compound & symmetry & case & functional & remark & result \\
\hline
HfSi$_2$ (hafnium disilicide) & Cmcm & freestanding 1.09 nm (001) film, 6-layer slab & PBEsol + non-self-consistent spin-orbit coupling on rescaled r²SCAN geometries & - & density of states at the Fermi level 0.224 states/(eV atom) \\
Rh (rhodium metal) & Fm$\bar{3}$m & freestanding 3.08 nm (111) film, 14-atomic-layer slab, ordered O adsorption on the top side at a coverage of 8 × 10¹⁴ atoms/cm² & PBEsol on rescaled r²SCAN geometries & - & density of states at the Fermi level (per atom of the conductor) 1.29 states/(eV atom) \\
CuAl$_2$ (copper dialuminide) & I4/mcm & random substitution of aluminum by argon, 9% of Al sites, equivalent to 6.2 per 100 total lattice sites & r²SCAN on PBEsol geometries & the lattice partly rebuilt itself on relaxing; a cell changed shape, which a film might not allow; not fully relaxed & density of states at the Fermi level 0.30 states/(eV atom) \\